At the PBEsol level, the (11-20) surface plane of 2H-SiC (9.3 Å film, hydrogen-capped) (remark: doubtful: it includes the strain energy of another functional's geometry) shows a surface formation energy with respect to the bulk and H2 molecules of -0.004 J m-2.
At the PBE level, the (11-20) surface plane of R8 Ge (11.1 Å film, hydrogen-capped) (remark: doubtful: it includes the strain energy of another functional's geometry) shows a surface formation energy with respect to the bulk and H2 molecules of 0.525 J m-2.
According to RPBE, the (110) surface plane of BC8 Si (14.1 Å film, hydrogen-capped) (remark: doubtful: it includes the strain energy of another functional's geometry) has a surface formation energy with respect to the bulk and H2 molecules of 0.139 J m-2.
According to LAK, the (110) surface plane of zinc blende SiGe (F-43m) (9.8 Å film, hydrogen-capped) (remark: doubtful: it includes the strain energy of another functional's geometry) has a surface formation energy with respect to the bulk and H2 molecules of 0.151 J m-2.
At the r²SCAN level, the (11-20) surface plane of rhombohedral Ge3Si (R3m) (6.0 Å film, hydrogen-capped) shows a surface formation energy with respect to the bulk and H2 molecules of 0.281 J m-2.
At the MACE-MPA-0 (machine-learned potential) level, the (11-20) surface of Si2GeSn (P3m1) (4.1 Å film, hydrogen-capped) shows a surface formation energy with respect to the bulk and H2 molecules of 0.150 J m-2.
At the PET-OMat-S (machine-learned potential) level, the (010) surface plane of monoclinic Sn2SiGe3 (Cm) (4.2 Å film, hydrogen-capped) shows a surface formation energy with respect to the bulk and H2 molecules of 0.242 J m-2.
At the revTPSS level, the (10-10) surface of SnSi3 (P-3m1) (3.5 Å film, hydrogen-capped) (remark: doubtful: it includes the strain energy of another functional's geometry) shows a surface formation energy with respect to the bulk and H2 molecules of 0.111 J m-2.
At the SevenNet-l3i5 (machine-learned potential) level, the (0001) surface of hexagonal diamond Sn (P63/mmc) (15.1 Å film, hydrogen-capped) shows a surface formation energy with respect to the bulk and H2 molecules of 0.652 J m-2.
At the WC level, the (11-20) surface plane of trigonal SnSi2Ge3 (P3m1) (6.1 Å film, hydrogen-capped) (remark: doubtful: it includes the strain energy of another functional's geometry) shows a surface formation energy with respect to the bulk and H2 molecules of 0.139 J m-2.
At the RPBE level, the (11-20) surface plane of rhombohedral Sn2GeSi (R3m) (4.3 Å film, hydrogen-capped) (remark: doubtful: it includes the strain energy of another functional's geometry) shows a surface formation energy with respect to the bulk and H2 molecules of 0.320 J m-2.
According to r²SCAN, the (101) surface plane of tetragonal SnSi2 (I41/amd) (12.0 Å film, hydrogen-capped) has a surface formation energy with respect to the bulk and H2 molecules of 0.189 J m-2.